{"formula": "P63/mmc BaAgSb(0001) on P63mc BeO(11-20)", "xc": "r2SCAN+rVV10 with HSE06 band edges", "valence band step from the substrate to the film [eV]": 6.95, "conduction band step from the substrate to the film [eV]": -2.29}
{"formula": "As2Te3 (100)/Ge (111) interface, fit 2", "xc": "r2SCAN+rVV10 with HSE06 band edges", "valence band step from the substrate to the film [eV]": -0.344, "conduction band step from the substrate to the film [eV]": -0.350}
{"formula": "CdSnP2 (101)/Mg3Nb6O11 (01-12) interface", "xc": "r2SCAN+rVV10 with HSE06 band edges", "valence band step from the substrate to the film [eV]": -0.0339, "conduction band step from the substrate to the film [eV]": -0.0164}
{"formula": "Fdd2 PtF4(100) on R-3c Al2O3(0001)", "xc": "r2SCAN+rVV10 with HSE06 band edges", "valence band step from the substrate to the film [eV]": -1.03, "conduction band step from the substrate to the film [eV]": -5.92}
{"formula": "hexagonal MoS2 (0001)/InP (111)B interface", "xc": "r2SCAN+rVV10 with HSE06 band edges", "valence band step from the substrate to the film [eV]": 0.580, "conduction band step from the substrate to the film [eV]": 0.644}
{"formula": "CaI2 (0001)/SnO2 (110) interface", "xc": "r2SCAN+rVV10 with HSE06 band edges", "valence band step from the substrate to the film [eV]": 1.84, "conduction band step from the substrate to the film [eV]": 3.27}
{"formula": "Li2S (111)/CaS (100) interface", "xc": "r2SCAN+rVV10 with HSE06 band edges", "valence band step from the substrate to the film [eV]": 0.0166, "conduction band step from the substrate to the film [eV]": 0.946}
{"formula": "La2O2Te (103)/InAs (110) interface", "xc": "r2SCAN+rVV10 with HSE06 band edges", "valence band step from the substrate to the film [eV]": -0.263, "conduction band step from the substrate to the film [eV]": 2.06}
{"formula": "monoclinic ZrO2 (110)/Sr4P2O (101) interface, fit 2", "xc": "r2SCAN+rVV10 with HSE06 band edges", "valence band step from the substrate to the film [eV]": -2.71, "conduction band step from the substrate to the film [eV]": 0.587}
{"formula": "cubic CdSe (110)/InGaSb2 (100) [zincblende (110)] interface", "xc": "r2SCAN+rVV10 with HSE06 band edges", "valence band step from the substrate to the film [eV]": -1.40, "conduction band step from the substrate to the film [eV]": -0.119}
{"formula": "ZnSnF6 (01-12)/Ba3As2O8 (0001) interface", "xc": "r2SCAN+rVV10 with HSE06 band edges", "valence band step from the substrate to the film [eV]": -5.28, "conduction band step from the substrate to the film [eV]": -5.22}
{"formula": "CuCl (110)/CuGaS2 (110) interface", "xc": "r2SCAN+rVV10 with HSE06 band edges", "valence band step from the substrate to the film [eV]": 0.0112, "conduction band step from the substrate to the film [eV]": 0.191}
{"formula": "Zn2SnO4 (001) [spinel (100)]/KBr (110) interface", "xc": "r2SCAN+rVV10 with HSE06 band edges", "valence band step from the substrate to the film [eV]": 0.307, "conduction band step from the substrate to the film [eV]": -2.39}
{"formula": "P41212 TeO2(100) on I222 Ag2BaSnSe4(001)", "xc": "r2SCAN+rVV10 with HSE06 band edges", "valence band step from the substrate to the film [eV]": -2.69, "conduction band step from the substrate to the film [eV]": 0.563}
{"formula": "CuAlSe2 (110)/tetragonal BaTiO3 (110) interface", "xc": "r2SCAN+rVV10 with HSE06 band edges", "valence band step from the substrate to the film [eV]": 2.62, "conduction band step from the substrate to the film [eV]": 1.65}
{"formula": "cubic CdSe (110)/SrBi2O4 (100) interface", "xc": "r2SCAN+rVV10 with HSE06 band edges", "valence band step from the substrate to the film [eV]": 0.991, "conduction band step from the substrate to the film [eV]": -1.15}
{"formula": "Ta2O5 (100)/ZnAl2O4 (111) interface", "xc": "r2SCAN+rVV10 with HSE06 band edges", "valence band step from the substrate to the film [eV]": -0.0312, "conduction band step from the substrate to the film [eV]": -1.38}
{"formula": "CuInSe2 (110)/ScAlN2 (110) [wurtzite (10-10)] interface", "xc": "r2SCAN+rVV10 with HSE06 band edges", "valence band step from the substrate to the film [eV]": 0.991, "conduction band step from the substrate to the film [eV]": -2.48}
{"formula": "GeS (001)/Si2N2O (110) interface", "xc": "r2SCAN+rVV10 with HSE06 band edges", "valence band step from the substrate to the film [eV]": 1.83, "conduction band step from the substrate to the film [eV]": -3.13}
{"formula": "P63mc BeO(10-10) on P-4m2 Si3Ge(210) [diamond structure (310)]", "xc": "r2SCAN+rVV10 with HSE06 band edges", "valence band step from the substrate to the film [eV]": -3.77, "conduction band step from the substrate to the film [eV]": 5.00}
{"formula": "F-43m AlP(100) on P21/c Bi2O3(10-1)", "xc": "r2SCAN+rVV10 with HSE06 band edges", "valence band step from the substrate to the film [eV]": 0.698, "conduction band step from the substrate to the film [eV]": -0.0968}
{"formula": "Ba2NF (01-12)/GdTaO4 (010) interface, fit 2", "xc": "r2SCAN+rVV10 with HSE06 band edges", "remark": "4f levels left out", "valence band step from the substrate to the film [eV]": 4.58, "conduction band step from the substrate to the film [eV]": 0.820}
{"formula": "BaSb2O6 (10-12)/Y2MoO6 (100) interface", "xc": "r2SCAN+rVV10 with HSE06 band edges", "valence band step from the substrate to the film [eV]": -0.984, "conduction band step from the substrate to the film [eV]": 0.550}
{"formula": "ScAlN2 (010) [wurtzite (10-10)]/Si (111) interface", "xc": "r2SCAN+rVV10 with HSE06 band edges", "valence band step from the substrate to the film [eV]": -2.30, "conduction band step from the substrate to the film [eV]": 0.796}
{"formula": "R-3m RbLaO2(10-14) on P42/mnm TiO2(110)", "xc": "r2SCAN+rVV10 with HSE06 band edges", "valence band step from the substrate to the film [eV]": 0.584, "conduction band step from the substrate to the film [eV]": 1.95}
{"formula": "KLaO2 (10-11)/AlInN2 (010) [wurtzite (10-10)] interface, fit 3", "xc": "r2SCAN+rVV10 with HSE06 band edges", "valence band step from the substrate to the film [eV]": -0.570, "conduction band step from the substrate to the film [eV]": 2.04}
{"formula": "GdTaO4 (010)/KCl (110) interface", "xc": "r2SCAN+rVV10 with HSE06 band edges", "remark": "4f levels left out", "valence band step from the substrate to the film [eV]": -0.0434, "conduction band step from the substrate to the film [eV]": -1.03}
{"formula": "KBr (100)/Ca3VN3 (100) interface", "xc": "r2SCAN+rVV10 with HSE06 band edges", "valence band step from the substrate to the film [eV]": -3.76, "conduction band step from the substrate to the film [eV]": -0.148}
{"formula": "I4/mmm Ba2ZrO4(001) on F-43m TiPtSn(110)", "xc": "r2SCAN+rVV10 with HSE06 band edges", "valence band step from the substrate to the film [eV]": -3.94, "conduction band step from the substrate to the film [eV]": -0.535}
{"formula": "P-3m1 SrZn2As2(0001) on F-43m AlAs(111)B, fit 3", "xc": "r2SCAN+rVV10 with HSE06 band edges", "valence band step from the substrate to the film [eV]": 0.683, "conduction band step from the substrate to the film [eV]": -0.209}
{"formula": "GeSe (100)/InPO4 (001) interface", "xc": "r2SCAN+rVV10 with HSE06 band edges", "valence band step from the substrate to the film [eV]": 2.75, "conduction band step from the substrate to the film [eV]": -0.450}
{"formula": "P31c Ge3N4(10-10) on Pn-3m Cu2O(110)", "xc": "r2SCAN+rVV10 with HSE06 band edges", "valence band step from the substrate to the film [eV]": -0.693, "conduction band step from the substrate to the film [eV]": 1.18}